Calculated properties

Calculations on PdMgCa (Pnma) with r2SCAN meta-GGA yield a shear modulus of 23.1 GPa, a Young's modulus of 60.7 GPa, a Poisson ratio of 0.31, a density of 4.23 g/cm³, a hydrostatic bulk modulus of 54.7 GPa and a universal anisotropy index of 0.44.